Simulation summary

Al2O3 (aluminum(III) oxide) (P63/mmc), (10-10) facet, 7.8 Å thick layer by HSE06 => E_vac − E_CBM 2.9 eV [measured: Al2O3 (phase not stated): electron affinity = 1.92 eV]
Mo2SSe2Te (Cm), two-dimensional crystal, thickness of 4 layers by HISS (remark: doubtful) => E_vac − E_CBM 4.0 eV
FeTa2O6 (ferrous tantalate) (C2/m), (010) facet, 5.6 Å thick layer by HSE06 => E_vac − E_CBM 2.2 eV
Ag2PdSnF8 (P-1), (110) surface, 3.7 Å film by HSEsol => E_vac − E_CBM 4.7 eV
(010)-oriented Hg3Zn2Se2Te3 surface (Cm), 4.3 Å thick layer by HSEsol => E_vac − E_CBM 3.5 eV
(0001)-oriented YbAl2Ge2 surface (P-3m1), 6.7 Å thick layer by HSE06 (remark: doubtful) => E_vac − E_CBM 3.9 eV
(110)-oriented Cd4S3Se surface (Pmn21), 10.9 Å thick layer by HISS => E_vac − E_CBM 4.0 eV
(10-10)-oriented FrMnBr3 surface (P63/mmc), 19.8 Å thick layer by HSE12s (remark: not the ground state) => E_vac − E_CBM 1.6 eV
(11-20)-oriented SrCaNCl surface (R3m), 11.2 Å thick layer by SCAN+rVV10 => E_vac − E_CBM 1.5 eV
(100)-oriented SnSi3 surface (Pmmn), 6.0 Å layer with hydrogen surface passivation by MS-B86bl => E_vac − E_CBM 3.1 eV
(010)-oriented BiIn3Se6 surface (P21/m), 8.3 Å thick layer by LDA => E_vac − E_CBM 4.4 eV
(100)-oriented Al5PSb4 surface (I-4), 14.2 Å thick layer by r2SCAN => E_vac − E_CBM 4.4 eV
(010)-oriented Cd3ZnS3Te surface (Cm), 8.3 Å thick layer by r2SCAN => E_vac − E_CBM 3.8 eV
InSiS3 (C2/m), two-dimensional crystal, thickness of 2 layers by mTASK => E_vac − E_CBM 3.8 eV
(100)-oriented Mg2Cd3Se2Te3 surface (Imm2), 4.5 Å thick layer by HSE06 => E_vac − E_CBM 3.3 eV
(110)-oriented HgGeSe surface (Pmn21), 6.6 Å thick layer by PBEsol => E_vac − E_CBM 4.1 eV
(100)-oriented Y2Sc3GaN6 surface (C2/m), 6.9 Å thick layer by vdW-DF2 => E_vac − E_CBM 2.6 eV
(10-11)-oriented ilmenite-type zinc metatitanate surface (R-3), 12.5 Å thick layer by r2SCAN => E_vac − E_CBM 3.7 eV
SnGe4Se2Te3 (R3m), (11-20) surface, 4.1 Å film by MS-PBEl => E_vac − E_CBM 3.9 eV
Zr2Pt3Se10 (C2/m), two-dimensional crystal, 1L nanosheet by rVV10 => E_vac − E_CBM 4.8 eV
Na2TiO3, (001) film, about 8 Å thick, with Ag for the outermost Na by HSEsol => E_vac − E_CBM 3.2 eV
(010)-oriented Pb4SnS2Se3 surface (Cm), 4.2 Å thick layer by HSE06 => E_vac − E_CBM 3.0 eV
(110)-oriented HgZn2S3 surface (P21), 3.8 Å thick layer by PBEsol => E_vac − E_CBM 3.7 eV
(010)-oriented Mg2Cd2S3Se surface (Cm), 10.3 Å thick layer by r2SCAN => E_vac − E_CBM 3.6 eV